Simulation summary

Q: What does HSE06@PBE give for a neutral S-on-Sn antisite (SSn) in a sheet of tin sulfide (SnS₂) (36-atom cell)?
A: The calculated widest band gap in the vicinity of the Fermi level is 2.093 eV and the calculated gap between the highest occupied and lowest unoccupied levels is 2.093 eV.